Calculated properties

PBEsol gives AlGa3P4 (P-43m) ((001)-plane biaxial strain: +1.5%) (remark: without LO-TO splitting) a maximum zone-center phonon frequency (no LO-TO splitting) of 422 cm^-1.

MS2 gives SnGe (P6_3/mmc) (remark: doubtful: it includes the strain energy of another functional's geometry) a formation energy from the elements of 0.16 eV/atom.

PBEsol predicts that TaSiGe2 (P-4m2) has a minimum optical phonon frequency ω_min at the Γ point (imaginary modes negative) of -39.31 cm^-1.

SevenNet-0 (machine-learned potential) gives Cs2LiSbI6 (Fm-3m) ((001)-plane biaxial strain: +1.5%) a mean atomic volume of 45.6 Å³ per atom.

PBEsol predicts that Ir2NiCoAl8 (C222) has a mean atomic volume of 14.9 Å³ per atom.

rigid-ion Morse (force field) gives TiSi2O6 (C222) (P2 configuration, 33% heteroatomic pairs) a mean atomic volume of 15.4 Å³ per atom.

PET-MAD-S 1.6 (machine-learned potential) predicts that AlN (F-43m) (+0.75% biaxial strain in the (111) plane) has a strain energy of 1.708 meV atom⁻¹ and a half-trace of the in-plane stress tensor (compression negative) of 3.526 GPa.

Stillinger-Weber (force field) gives CdZn4S5 (I-4m2) a bulk elastic modulus of 75 GPa.

PBEsol gives NaZnSb (P4/nmm) an electronic DOS in a window of about ±0.2 eV centered on the Fermi energy of 0.109 states/eV per atom.

PBEsol predicts that B1 BaTe (uniaxial [111] strain of -4.5%, laterally clamped) has a strain energy of 12.74 meV atom⁻¹ and a σ_uniaxial (tensile > 0) of -2.158 GPa.

SevenNet-0 (machine-learned potential) predicts that Hf3CoNiSi3 (Amm2) has a minimum optical phonon frequency ω_min at the Γ point (imaginary modes negative) of 51.02 cm^-1.

rigid-ion Morse (force field) gives benitoite (BaTiSi3O9) ((10-10)-plane biaxial strain: +1%) a strain energy of 1.967 meV atom⁻¹ and a half-trace of the in-plane stress tensor (compression negative) of 2.259 GPa.

LDA gives In4P3As (Amm2) a mean atomic volume of 25.3 Å³ per atom.

PET-OMat-S (machine-learned potential) gives BiCuSeO (P4/nmm) ((110)-plane biaxial strain: -1%) (remark: without LO-TO splitting) a maximum zone-center phonon frequency (no LO-TO splitting) of 424 cm^-1.

PBEsol predicts that TiSiO4 (P2) (remark: doubtful) has a harmonic mean of the directional hole effective masses of 2.259 m₀.

AM05 gives MnSe (P6_3/mmc) (remark: not the ground state) an electronic DOS in a window of about ±0.2 eV centered on the Fermi energy of 0.726 states/eV per atom, an average band velocity magnitude at EF of 3.454 10⁵ m/s, an electron spin polarization in an energy window around EF of -4.14 % and a maximum atom-resolved spin moment of 3.867 Bohr magnetons.

PBEsol gives TiNiSi2 (P4/mmm) ((010)-plane biaxial strain: +1.5%) a mean atomic volume of 12.6 Å³ per atom.

MACE-MPA-0 (machine-learned potential) gives NbMnP (Pnma) (-2% uniaxial strain along [010]) a mean atomic volume of 13.1 Å³ per atom.

LDA gives a 2D form of SnO a minimum optical phonon frequency ω_min at the Γ point (imaginary modes negative) of 114.3 cm^-1.

revPBE gives cubic BaZrO3 a bulk elastic modulus of 140 GPa.

r2SCAN predicts that GaAlNAs (P3m1) (-3% biaxial strain in the (0001) plane) has a strain energy of 19.43 meV atom⁻¹ and a half-trace of the in-plane stress tensor (compression negative) of -6.674 GPa.

PBEsol gives Y2Ni2BiSb (R3m) (-1.5% biaxial strain in the (0001) plane) a calculated lowest direct bandgap of 1.005 eV.

PET-OMat-S (machine-learned potential) gives HfPb (Pm-3m) a mean atomic volume of 24.0 Å³ per atom.

revPBE predicts that CsCaHfNbO6 (F-43m) (remark: doubtful) has a harmonic mean of the directional hole effective masses of 1.539 m₀.

PBE gives BiSbTe3 (Cc) (1.5 GPa) a unit-cell parameter a of 11.33 Å, a lattice parameter b of 7.936 Å, a c-axis lattice parameter of 7.758 Å, a calculated density of 7.136 g cm⁻³, a nearest-neighbor distance averaged over all atoms of 2.944 Å and a minimum distance from Bi to its nearest neighbors of 3.015 Å.

PBEsol gives Fe3Ga (Fm-3m) (fixed Fe3Si cell) (remark: without LO-TO splitting) a maximum zone-center phonon frequency (no LO-TO splitting) of 317 cm^-1.

PBEsol predicts that MoCrGe2S2 (P2/m) (remark: not the ground state) has a mean Ge-site bond distance (CN = 3) of 2.593 Å.

rigid-ion Morse (force field) predicts that Sc2O3 (R-3c) (-2% uniaxial strain along [1-100]) has a strain energy of 3.678 meV atom⁻¹ and a σ_uniaxial (tensile > 0) of -5.008 GPa.

PBE gives Pb7S2Se5 (Immm) a calculated lowest direct bandgap of 0.442 eV.

HSE06@PBE predicts that SnSi3O8 (C2/m) (fixed GeSi3O8 cell) has a calculated electronic band gap of 6.48 eV.

PET-OMat-S (machine-learned potential) gives TiVO4 (I-4m2) a mean atomic volume of 11.6 Å³ per atom.

HSE06@PBE gives wurtzite BeSe (+3% biaxial strain in (0001), no Poisson relaxation) a calculated electronic band gap of 4.19 eV. When unstrained BeSe (F-43m) is measured, the band gap is 4.0 eV.